Simulation summary

When NaInOS [Pmc2_1, orthorhombic] is calculated with r²SCAN, the hole effective mass along the c axis is 1.1 m_e, the hole effective mass along the b axis is 3.0 m_e and the hole effective mass along [100] is 3.9 m_e.

We ran r²SCAN on MoGa3 [C2/m, monoclinic] and found that its mean atomic volume is 15.1 Å^3/atom.

When Ta3V8Al [P3m1] is calculated with r²SCAN, the total DOS at the Fermi energy calculated with SOC is 1.06 per eV per atom and the E_coh (SOC) is 5.34 eV atom⁻¹.

We ran r²SCAN on ZrTiPd2Sn2 [Pm, monoclinic] and found that its electron effective mass m* is 0.79 m_e.